Simulation summary

According to r²SCAN+rVV10, a free-standing (112) film of 4 cation layers cut from tetragonal (P42/nmc) HfO2 (indexed on a 3.6 × 3.6 × 5.2 Å cell, bare) (remark: not checked against measurements; the film left that phase as it relaxed, and what it became depends on the search) has a mean bond length of surface oxygen with 3 cation neighbours of 2.13 Å and an average q_Bader of surface O bound to 3 cations of -1.31 e.
According to r²SCAN+rVV10, an unsupported (101) nanosheet comprising 8 cationic layers of orthorhombic Pca21-ZrO2 (polar axis [001], coverage of 4 H2O per 37 Å² on each face, with 1 H⁺ per 37 Å² shifted from the positive face to the negative face) (remark: not checked against measurements) has a mean M–(μ_3-O) bond distance on the face with negative bound charge of 2.13 Å, a mean atoms-in-molecules (AIM) charge per O atom bonded to 3 cations at the negative (P−) polar face of -1.31 e, an average cation–OH bond length for 1-fold coordinated OH on the negative polar surface of 2.16 Å, an average Bader charge of OH coordinated to 1 cation on the negatively polarized surface of -0.68 e, an average cation–OH bond length for 2-fold coordinated OH on the negative polar surface of 2.24 Å and an average QTAIM charge of OH with 2 cation neighbors at the surface with negative polarization charge of -0.71 e.